First-principles data

## tetragonal Pd8 Ti1 in I4/mmm, no. 139
BLYP results
remark: doubtful: it includes the strain energy of another functional's geometry
E<sub>f</sub>: -0.32 eV/atom

## orthorhombic B1 Pt2 Rh1 in Pmmn, no. 59
WC results
remark: doubtful: it includes the strain energy of another functional's geometry
E<sub>f</sub>: -0.18 eV/atom

## rhombohedral Ni7 Ti6 in R-3m, no. 166, (10-11) facet, 8.1 Å thick
GGA-PBEsol results
electron work function: 4.07 eV

## monoclinic Co7 Fe6 Mn1 in P2/m, no. 10
TM results
remark: doubtful: it includes the strain energy of another functional's geometry
E<sub>f</sub>: -0.03 eV/atom